Calculated properties

Sn2NbMn (P21) by PBEsol -> net magnetic moment 0.67 μB per atom
BiRuO3 (Pm-3m) by PBEsol+U -> net magnetic moment 0.19 μB per atom
AgCoSr2 (Pnma) by PBE -> net magnetic moment 0.00 μB per atom
CoCa2Si2O7 (P-421m), ferromagnetic (100) planes stacked antiferromagnetically by LDA -> net magnetic moment 0.00 μB per atom